Simulation summary

We ran PBEsol, from the optical spectrum on Li3Mg2Pd3Ge3 in P3m1, trigonal (wavelength: 532, thickness: 10) and found that its plasma frequency of the Drude term is 5.92 eV. When Zn4TeCl6 in R3 is calculated with hybrid DFT (HSE06), the calculated Eg (direct) is 4.69 eV and the calculated band gap including spin-orbit coupling is 4.54 eV. We ran DFT (r2SCAN) on Li2CaPH in P4/mmm and found that its heat of formation is -0.78 eV/atom. When CaScMg6B4 in P3m1 is calculated with DFT (r2SCAN), the mass density is 2.26 g cm⁻³, the formation energy with respect to competing phases is 90 meV atom⁻¹, the E_coh is 3.68 eV/atom and the Fermi-level density of states is 0.37 per eV per atom.